DFT results

formula & space group & system & functional & lattice parameter a [Å] & lattice constant c [Å] & calculated density [g/cm³] & average nearest-neighbour interatomic distance [Å] & minimum first-shell coordination distance d_min of Hf [Å] & largest Hf–ligand distance in the first coordination shell [Å] \\
\hline
Hf5C2N3 & R-3m, #166 & -1.2% biaxial strain in the (0001) plane & DFT-PBE & 3.205 & 39.92 & 13.45 & 2.264 & 2.251 & 2.313 \\